First-principles data

Within rev-vdW-DF2, the band of the Ga-O stretch of O bonded to Ga and Si (mixed with the Si-O stretch of O bonded to Ga and Si; one mode per cell) at the reacting site after the step O-H* + SiH3(NiPr2) → O-SiH3* + HNiPr2 on a-InGaZnO4 surface at a coverage of 6.9 OH/nm² (cell area 1.2 nm²) (remark: not checked against measurements; one small patch, and a learned potential made the glass; the product may have lower forms) is found to have an infrared intensity (per cell, field normal to the surface) of 2.4 km/mol.